{"formula": "substitutional defect Al_S in an unsupported 1T-HfS2 sheet one monolayer thick", "xc": "HSE06", "remark": "a carrier spreads over the cell; such sites, shapes and spins missed their lab check", "spin magnetic moment per supercell, charge state 0 [μB]": 1, "nearest-neighbor distance of the Al atom (to S) in the 0 charge state [Å]": 2.51, "Al height above the top atomic layer in charge state 0 [Å]": 0.91, "Bader charge of the Al atom in charge state 0 [e]": 0.53}
{"formula": "OH-terminated α-Al2O3(0001) with 15.3 bridging OH nm⁻²", "case": "band of the O-H stretch of hydrogen-bonded OH bonded to two Al (one mode per cell) at the reacting site before the step Ru(dmbd)(CO)3 → Ru(dmbd)(CO)2* + CO (dmbd = 2,3-dimethylbutadiene), supercell cross-section 1.4 nm²", "xc": "r²SCAN+rVV10", "remark": "such values missed their lab check in r2SCAN+rVV10; rough for a hydrogen-bonded group", "anharmonic wavenumber estimated from a Morse potential [cm^-1]": 3375}
{"formula": "Si(100)-2×1 surface with one NH2 and one H per dimer and all NH2 groups aligned on one side of the row", "case": "reaction N-H* + AlCl3 → N-AlCl2* + HCl (first ligand exchange), slab area 1.18 nm² per cell", "xc": "transition-state theory on RPBE//r²SCAN+rVV10", "remark": "r2SCAN+rVV10 missed its lab check on barriers; the saddle may be that of another motion; this method's largest rise lies between other states", "log10 k for the surface reaction of the adsorbed reactant (k in s⁻¹, 100 °C)": 2.7, "log10 k for the surface reaction of the adsorbed reactant (k in s⁻¹, 200 °C)": 5.0, "log10 k for the surface reaction of the adsorbed reactant (k in s⁻¹, 300 °C)": 6.6, "log10 k for the surface reaction of the adsorbed reactant (k in s⁻¹, 400 °C)": 7.6}
{"formula": "rutile stannic oxide", "sg": "P42/mnm", "case": "substitutional Sc on the Sn site, net spin moment: 1 μB for charge 0, 0 μB for charge -1", "xc": "r²SCAN", "remark": "depends on the cell's size", "generalized coordinate change ΔQ, charge states 0/-1 [amu^½ Å]": 0.36, "maximum displacement of any atom between the q = 0 and q = -1 geometries [Å]": 0.01}
{"formula": "amorphous Ga-Zn-O with Ga:Zn = 1:1", "case": "Ga atom (bonded to 4 O; 3.28 Å from the defect) at an O vacancy (charge 0; the missing O was bonded to 1 Ga and 2 Zn; nearest metals Ga at 1.5 Å, Zn at 1.8 Å, Zn at 2.1 Å, Ga at 2.8 Å and Ga at 3.3 Å)", "xc": "LAK on r²SCAN geometries", "remark": "such values missed their lab check; a learned potential made the glass; the sign means little, as η is near 1", "gallium-71 quadrupolar coupling C_Q [MHz]": -11.6}
{"formula": "Sr:Hf0.75Zr0.25O2 in the antipolar Pbca phase, 3.12 cation% Sr, with compensating V_O on 1.56% of O sites", "case": "stress-free, Hf23Zr8SrO63 SQS supercell, one configuration", "xc": "r²SCAN", "remark": "not checked against measurements", "minimum pseudocubic lattice parameter [Å]": 5.023, "pseudocubic lattice parameter b_pc, with a_pc ≤ b_pc ≤ c_pc [Å]": 5.100, "max(a_pc, b_pc, c_pc) [Å]": 5.257}
{"formula": "single interstitial Ag atom in a-Ga2O3", "case": "charge q = +2, E_F − E_VBM = E_g/2, mean of the per-cell minimum-energy sites", "xc": "PBEsol on r²SCAN geometries", "remark": "not checked against measurements; a learned potential made the glass", "solution energy relative to bulk Ag [eV]": 0.89, "insertion energy relative to an isolated Ag atom [eV]": -2.20}
{"formula": "gaseous PO2Cl", "case": "name: chlorodioxophosphorus", "xc": "G0W0@ωB97X-D3(BJ)//ωB97X-D3(BJ)", "remark": "not checked against measurements", "electron binding energy of occupied level 10, numbered downward from the highest with degenerate levels taken together [eV]": 27.7, "electron binding energy of occupied level 11, numbered downward from the highest with degenerate levels taken together [eV]": 31.5, "electron binding energy of occupied level 12, numbered downward from the highest with degenerate levels taken together [eV]": 33.0}
{"formula": "Hf-O cleavage reaction in the wet etch of Hf silicate by aqueous HF2⁻ (model cluster Hf(OH)3-OSi(OH)3)", "case": "pathway with the entering group first bound to the metal, at 1 M etchant with 3 more explicit waters", "xc": "PBE0-D3(BJ)/SMD//B3LYP-D4", "remark": "this method missed its lab check; includes the metal's uptake of water; the metal may hold too few waters; forms with a further bridge, which can be much lower, were left out", "ΔG(separated reactants → transition state 2) for forming the Hf–F bond at 25 °C [kJ/mol]": -44.2}
{"formula": "gaseous SiF3(StBu)", "case": "name: (tert-butanethiolato)trifluorosilane", "xc": "binary-encounter-Bethe (BEB) theory on G0W0 levels//ωB97X-D3(BJ)", "remark": "not checked against measurements", "total electron ionization cross section at 100 eV [Å²]": 19.8, "total electron ionization cross section at 200 eV [Å²]": 16.2, "total electron ionization cross section at 500 eV [Å²]": 9.83, "total electron ionization cross section at 1000 eV [Å²]": 6.04}
{"formula": "lone In adatom on stepped Ir(111) at the B step (triangular microfacet)", "xc": "transition-state theory on r²SCAN+rVV10", "remark": "this method missed its lab check on barriers; the program warned about an electronic state", "rate constant k(25 °C) per path for descent of the step by hopping [s⁻¹]": 1.9e+09, "rate constant k(100 °C) per path for descent of the step by hopping [s⁻¹]": 6.9e+09, "rate constant k(250 °C) per path for descent of the step by hopping [s⁻¹]": 2.9e+10}
{"formula": "HfZrO4 (hafnium zirconate)", "sg": "Pc", "case": "substitutional Ta on the Hf site, polar orthorhombic phase, Hf and Zr in alternate (001) planes, charge -1, spin 1, about C1 symmetry, nucleus: Ta with 7 O at 2.11 to 2.30 Å, part of the defect and with the most spin", "xc": "DD-PBE0 on HSE06 geometries", "Voronoi spin population of the atom [electrons]": 1.240}
{"formula": "oxygen interstitial defect in a-In-Zn-O, In/Zn = 2/1", "case": "where at net charge 0 the defect is a peroxide dumbbell, its two O ends bound to In at 2.21/2.37 Å and 2.18/2.18 Å respectively", "xc": "r²SCAN", "remark": "a learned potential made the glass; not checked against measurements, and a related check on crystals missed; the RPA puts such levels lower in energy; one site in one model; includes a lasting rearrangement of the glass", "(0/2−) thermodynamic transition level below the conduction band edge [eV]": 0.42}
{"formula": "CoFe", "sg": "Pm-3m", "case": "in tension along [111], other stresses relaxed", "xc": "r²SCAN", "true stress at 1% elongation [GPa]": 3.55, "true stress at 2.5% elongation [GPa]": 8.26, "true stress at 5% elongation [GPa]": 14.5, "true stress at 7.5% elongation [GPa]": 19.3, "true stress at 10% elongation [GPa]": 23.1, "true stress at 12.5% elongation [GPa]": 26.0}
{"formula": "interstitial H near the interface of HfO2 on GaN(0001)", "case": "1.2 Å into the GaN from interface 1, the Ga face, (0001), of GaN against HfO2, bonded to 1 N at charge +1, bonded to 1 Ga + 1 Hf at charge -1", "xc": "HSE06", "remark": "one site in one model; a metastable level; includes a wider rearrangement of the stack; the H stays a proton, with its electrons on the stack's own atoms; this method missed its lab check", "Fermi level position above the GaN VBM where the stable charge state changes between +1 and 0 [eV]": 2.78, "depth of the (+1/0) level below the GaN conduction band minimum [eV]": 0.43, "Fermi level above the amorphous HfO2 VBM at which charge states +1 and 0 have equal formation energy [eV]": 3.84, "separation between the amorphous HfO2 conduction-band edge and the +1/0 trap level, E_C − E_t [eV]": 1.72}
{"formula": "Sr-doped polar orthorhombic Hf0.5Zr0.5O2 (Pca2₁) with Sr on 3.12% of cation sites and charge-compensating vacancies on 1.56% of O sites", "case": "epitaxially strained to the (001) plane of the polar phase at +1% biaxial strain, in its own lowest-energy orientation, single Zr16Hf15SrO63 SQS", "xc": "PBEsol", "remark": "not checked against measurements", "relative energy (polar Pca2_1 film = 0) [meV per formula unit]": -5.2}